Computed values

## surface reaction CHCCCHCHO_ads → CHCCCHCO_ads + H_ads on single-crystal Ir(100)
harmonic transition-state theory on optB88-vdW//rev-vdW-DF2 results
remark: the same calculation in rev-vdW-DF2 missed its lab check on barriers
log₁₀ of the forward rate constant k<sub>f</sub> (s⁻¹) at 200 °C: 7.7
log₁₀ of the forward rate constant k<sub>f</sub> (s⁻¹) at 300 °C: 8.7
log₁₀ of the forward rate constant k<sub>f</sub> (s⁻¹) at 400 °C: 9.5
log10 of the site-normalized backward rate constant in s⁻¹ at unit coverages, 300 °C: 4.2

## disilicon dinitride oxide (Si<sub>2</sub>N<sub>2</sub>O) (Cmc2<sub>1</sub>, No. 36), B atom occupying a Si lattice site next to a N-on-O antisite defect (BSi–NO), charge +1, spin 1/2, about C1 symmetry, nucleus: N with 3 Si at 1.66 to 1.75 Å, 2.99 Å from the atom with the most spin
PBEsol on HSE06 geometries results
isotropic hyperfine parameter A<sub>iso</sub> of ¹⁴N: 1.65 MHz
¹⁴N anisotropic hyperfine constant b (A∥ = a + 2b): 1.30 MHz
quadrupolar coupling constant C<sub>Q</sub> for nitrogen-14: -1.95 MHz
spin-up minus spin-down electron count in the atom's Voronoi cell: 0.023 electrons

## IGZO (InGaZnO<sub>4</sub>) (P2/m, No. 10), Al atom occupying a Zn lattice site next to a Li atom occupying a Zn lattice site (AlZn–LiZn), Ga and Zn ordered in rows, charge +1, spin 1/2, about C1 symmetry, nucleus: Al with 5 O at 1.80 to 2.09 Å, part of the defect, 4.14 Å from the atom with the most spin
DD-PBE0 on HSE06 geometries results
remark: the isotropic part lacks core polarization
a<sub>iso</sub>(²⁷Al): -0.55 MHz
b(²⁷Al) = (A<sub>∥</sub> − A<sub>iso</sub>)/2: 0.25 MHz

## CF<sub>2</sub> on the bare Si(111) (2×2) adatom–rest-atom surface, coverage 0.65 per nm², intact
r²SCAN+rVV10 results
remark: the gap nearly closes, so it's sensitive to the cell and method; at best metastable, as a reacted form is lower in r2SCAN+rVV10
adsorption-induced vacuum level shift: 0.11 eV
absolute Hirshfeld spin moment of the adsorbate: 0.79 Bohr magnetons

## amorphous Ga2O3, Ga atom (neighbours O at 1.81, 1.84 and 1.87 Å; H at 1.60 Å; nearest metal Ga at 3.04 Å; 1.6 Å from the defect) at an O vacancy holding two H (charge +2; as one H on metal and a hydroxyl; the missing O was bonded to 3 Ga; nearest metals Ga at 1.8 Å, Ga at 1.9 Å, Ga at 2.3 Å, Ga at 3.0 Å and Ga at 3.7 Å)
LAK ΔSCF on r²SCAN geometries results
remark: not checked against measurements; a learned potential made the glass; without the cell's charged background, about 0.2 eV higher per unit of positive charge
ΔBE(Ga 2p) relative to the Ga mean in the defect-free film: 0.43 eV

## interstitial Si near the interface of SiO2 on Si(001) (model 3), 0.2 Å into the amorphous SiO2 from interface 1, bonded to 2 O + 2 Si at charge +2, bonded to 1 O + 2 Si at charge 0
DFT-HSE06 results
remark: one site in one model; the defect moves or rebonds away from this site; its depth differs with its charge; this method missed its lab check
isotropic Si-29 hyperfine coupling constant of the atom with the largest spin density, charge state +1: -384.7 MHz

## reaction Al(C<sub>2</sub>H<sub>5</sub>)<sub>3</sub>* → Al(C<sub>2</sub>H<sub>5</sub>)<sub>2</sub>* + C<sub>2</sub>H<sub>5</sub>* on Al/Cu-terminated θ-CuAl<sub>2</sub>(101)
harmonic transition-state theory on rev-vdW-DF2 results
remark: this method missed its lab check on barriers; it probably has a faster way to split; no saddle, as the path falls straight to the products
log₁₀ of the forward rate constant k<sub>f</sub> (s⁻¹) at 200 °C: 11.2
log₁₀ of the forward rate constant k<sub>f</sub> (s⁻¹) at 300 °C: 11.3
log₁₀ of the forward rate constant k<sub>f</sub> (s⁻¹) at 400 °C: 11.4
log10 of the site-normalized backward rate constant in s⁻¹ at unit coverages, 300 °C: 7.7
log10 of the reaction probability per gas-surface collision at 300 °C: 0.0

## Al<sub>3</sub>Ru<sub>2</sub> (I4/mmm, No. 139), Nb diffusion by exchange with a vacancy, on Al's site, paired with a vacancy of Al
RPBE on r²SCAN geometries results
remark: not checked against measurements; a lower, disordered structure isn't counted; an upper bound; activation energies built on it missed their lab check
in-plane migration barrier, (001) plane: 1.08 eV
E<sub>m</sub> (3D), upper bound: 3.50 eV
energy of the highest solute–vacancy exchange transition state above the lowest-energy solute–vacancy pair: 1.00 eV

## wurtzite gallium nitride, Cd atom occupying a Ga lattice site next to a Mn atom occupying a Ga lattice site (CdGa–MnGa), charge +1, spin 1, about Cs symmetry, nucleus: Ga with 4 N at 1.92 to 2.03 Å, 3.2 Å from the atom with the most spin, mean of 2 alike
DFT-HSE06 results
remark: the isotropic part lacks core polarization
principal value of A(⁶⁹Ga) closest to zero: 25.0 MHz
⁶⁹Ga principal hyperfine coupling constant (second largest in magnitude): 25.3 MHz
largest-magnitude principal value of the ⁶⁹Ga hyperfine tensor: 30.8 MHz

## SiO<sub>2</sub> (amorphous, surface OH: 4.1 nm⁻²), band of the antisymmetric Si-O stretch of OH bonded to Si (mixed with the bend of OH bonded to Si; one mode per cell) at the reacting site before the step O-H* + HfCl4 → O-HfCl3* + HCl, 1.5 nm² cell
DFT-PBEsol results
remark: such values missed their lab check in r2SCAN+rVV10; one small patch, and a learned potential made the glass
harmonic vibrational frequency: 1038 cm⁻¹

## Ni(111) with 4.8 Cl/nm² on the terrace, etch step *NiCl + *Cl → NiCl2(g) (the Ni is an adatom, and takes Cl from the terrace), 0.83 nm² cell
RPBE//r²SCAN+rVV10 results
remark: not checked against measurements; another form of the site takes a further ligand with no barrier; the open-shell product is less sure
reaction energy to the separated products: 1.02 eV

## amorphous In-Ga-Zn oxide (In:Ga:Zn = 1:4:1), O atom (bonded to 2 Ga and 1 Zn; 3.95 Å from the defect) at an O vacancy holding one H (charge -1; as H on metal; the missing O was bonded to 3 Ga and 1 Zn; nearest metals Ga at 1.5 Å, Ga at 1.8 Å, Zn at 2.2 Å, Ga at 2.4 Å and Zn at 3.4 Å)
LAK on r²SCAN geometries results
remark: such values missed their lab check; a learned potential made the glass; it may ionize in a larger cell; metals trap two of the electrons, and in HSE06 such forms are almost never as stable as charge +1
¹⁷O quadrupolar coupling constant C_Q: 5.82 MHz

## oxygen vacancy with incorporated fluorine near the interface between amorphous ZrO<sub>2</sub> and the amorphous Al<sub>2</sub>O<sub>3</sub> beneath it, 5.2 Å into the amorphous Al2O3 from interface 1
HISS results
remark: one site in one model; a nearby site is lower; a lower state of another sort isn't counted; not checked against measurements
binding energy with respect to atomic F (positive = exothermic binding), q = +1 → +1: 7.46 eV
F binding energy with E<sub>F</sub> at the conduction band edge of a-ZrO<sub>2</sub> (free-atom reference, positive = bound): 4.58 eV

## N diffusion along the coincidence-site-lattice interface between Rh(111) and O-terminated α-quartz SiO<sub>2</sub>(0001), matched at 13:4 surface cells, rotated by 13.9°, SiO2 strained by -1.5% and -1.5%
DFT-r2SCAN results
remark: this method missed its lab check; an idealized interface; some host atoms leave their sites in the lowest form
E(N_i) − E(most stable N state there): 0.00 eV

## C at an interstitial site near the interface between (0001)-oriented 4H-SiC and its Al<sub>2</sub>O<sub>3</sub> overlayer, 0.5 Å into the amorphous Al2O3 from interface 2, the C face, (000-1), of 4H-SiC against Al2O3, bonded to 1 C + 3 Si at charge +2, bonded to 2 Al + 1 C + 1 Si at charge -4
DFT-HSE06 results
remark: one site in one model; a metastable level; includes a wider rearrangement of the stack; its depth differs with its charge; this method missed its lab check
(+1/0) charge transition level above the a-Al<sub>2</sub>O<sub>3</sub> VBM: 3.06 eV
(+1/0) charge transition level below the CBM of amorphous Al<sub>2</sub>O<sub>3</sub>: 2.38 eV

## diamond-cubic germanium (Fd-3m, No. 227), substitutional N next to interstitial O (N<sub>Ge</sub>–O<sub>i</sub>), at the measured lattice, charge 0, C1 symmetry, local vibrational mode: the 2nd highest of 4
DFT-HSE06 results
remark: the cell may be too small
harmonic vibrational frequency (64-site supercell, single k-point): 647 cm⁻¹

## surface-hydroxylated m-ZrO<sub>2</sub>(-111) having 4.5 bridging hydroxyls (OH) per nm² and then taking up 0.8 HCl/nm², 1.33 nm² cell
rev-vdW-DF2//r²SCAN+rVV10 results
remark: a rebuilt layer, which a real surface needn't reach
vacuum level shift relative to the unmodified surface, referenced to the electrostatic potential deep in the slab: 0.23 eV

## baddeleyite-type hafnium oxide, W atom occupying a Hf lattice site next to interstitial H (W<sub>Hf</sub>–H<sub>i</sub>), net spin 2 μB at charge -1 and 1 μB at charge -2, in a metastable form at charge -2
DFT-r2SCAN results
remark: one charge would lose its carrier to a band; such energies were too low in their lab check
vertical absorption energy for exciting an electron from the defect at charge -2 to the conduction band: 0.93 eV

## amorphous Ga-Zn oxide (Ga:Zn = 5:1), O atom (bonded to 3 Ga; 2.72 Å from the defect) at interstitial H (charge +1; as a hydroxyl; nearest metals Ga at 2.3 Å, Ga at 2.4 Å, Ga at 2.7 Å, Ga at 2.9 Å and Ga at 3.1 Å)
DFT-r2SCAN results
remark: such values missed their lab check; a learned potential made the glass
¹⁷O quadrupolar coupling constant C_Q: 4.67 MHz
η<sub>Q</sub>: 0.58

## W(110), with half a layer of O in threefold hollows (2×1), recoil ejection of W from the surface, kick along the outward normal to the W atom, which has 10 W-W and 1 W-O bonds to the surface and lies 1.20 Å below the highest atom, 1.13 nm² cell at 0 K, one trajectory after a recoil of 11.22 eV
r²SCAN molecular dynamics results
normal component of the W kinetic energy after 16.01 fs: 9.63 eV
normal component of the W kinetic energy after 33.68 fs: 7.60 eV
normal component of the W kinetic energy after 51.68 fs: 6.13 eV
normal component of the W kinetic energy after 72.68 fs: 4.64 eV
normal component of the W kinetic energy after 96.68 fs: 3.63 eV
normal component of the W kinetic energy after 123.68 fs: 2.36 eV

## a-SnO<sub>2</sub> with interstitial H, charge -1, as a hydroxyl whose O is bonded to Sn at 2.18 Å, Sn at 2.19 Å, with the next O 1.77 Å from H
DFT-r2SCAN results
remark: a learned potential made the glass; this method's wavenumbers just missed their lab check
harmonic O–H stretch wavenumber: 3318 cm⁻¹
O–H bond distance: 0.987 angstrom
Bader charge of H: 0.62 e

## TaN (P-62m), interstitial S, most stable site, S taken from S2 gas
RPBE on rescaled r²SCAN geometries results
remark: not checked against measurements; the small cell strains the interstitial, raising its energy
solution energy E<sub>sol</sub> excluding zero-point energy: 3.94 eV
impurity solution energy after r2SCAN zero-point correction: 4.01 eV

## α-alumina (R-3c, No. 167), C atom occupying an Al lattice site next to an Y atom occupying an Al lattice site (CAl–YAl), charge +2, spin 1/2, about C1 symmetry, nucleus: O with 2 Al at 1.76 to 1.81 Å and 1 Y at 2.02 Å, 2.39 Å from the atom with the most spin
DD-PBE0 on HSE06 geometries results
¹⁷O A<sub>iso</sub>: -13.2 MHz
anisotropic part b of the ¹⁷O hyperfine interaction (A∥ = a<sub>iso</sub> + 2b): -8.78 MHz
e²qQ/h for ¹⁷O: -2.21 MHz
spin-up minus spin-down electron count in the atom's Voronoi cell: 0.048 electrons

## Zr(NEtMe)4 adsorbed on a free monolayer of h-BN, coverage 0.74 per nm², intact
RPBE-D3//r²SCAN+rVV10 results
remark: not checked against measurements
adsorption energy, defined as E(adsorbate/surface) − E(surface) − E(free adsorbate): -0.80 eV